First-principles data

We ran DFT-r2SCAN on the Pt-H pair (Pt on Ni's site and interstitial H) in NiSi (space group Pnma) (MnP type structure, 96-site supercell, 3.73 Å apart, sharing no host neighbours, H beside 3 Ni and 2 Si) and found that its shortest H-Ni distance is 1.67 Å.